Simulation summary

formula  symmetry  functional  V/N [Å³ per atom]
RbSrF<sub>3</sub>  R-3, No. 148  r²SCAN  22
La2MnTiO6  P21/c  r²SCAN  13
UPt<sub>4</sub>In  F-43m, No. 216  GGA-PBE  19
Li<sub>4</sub>BaAs<sub>2</sub>  R-3m, No. 166  r²SCAN  21